First-principles data

* hydroxylated monoclinic HfO2(-111), with 2.3 terminal OH and 2.3 bridging OH per nm², surface Hf atom (bonded to 7 O, and to O of the adsorbate; 1.8 Å below the adsorbate-free surface's top heavy atom) beside adsorbed atomic O, coverage 0.76 per nm²: HSE06 ΔSCF on r2SCAN+rVV10 geometries (remark: its lab check passed, but had no case like this; its calibration, in a metal, may not carry over; less sure for a transition metal in a compound) Hf 4f7/2 core-level binding energy (CLBE, from the surface's pre-adsorption vacuum level, aligned to one measured peak) 21.47 eV